Simulation summary

| formula | space group | system | functional | remark | maximum zone-center phonon frequency (no LO-TO splitting) [1/cm] |
|---|---|---|---|---|---|
| CaBi₂S₄ | R3̄m, #166 | - | SevenNet-l3i5+D3(BJ) (machine-learned potential) | without LO-TO splitting | 268 |
| SrHfAu2 | P4/mmm | on the lattice of SrHfPd2 | GGA-PBEsol | without LO-TO splitting | 155 |
| Ta3Ir5 | Amm2 | - | GGA-PBEsol | without LO-TO splitting | 215 |
| BaSr₃Te₄ | Cmmm, #65 | - | GGA-PBEsol | without LO-TO splitting | 140 |